First-principles data

Cl adsorbed on clean cubic TaN(100), coverage 7.8 nm⁻², A = 0.77 nm² per surface cell | r²SCAN+rVV10 (remark: from a provisional projection; r2SCAN+rVV10's magnetism here may be an artefact; the starting surface has a lower form) | average Cl–Ta ICOHP of added Cl bonded to 1 Ta: -5.63 eV | average covalent bond order ICOBI between Cl and Ta for newly added Cl bonded to 1 Ta: 0.93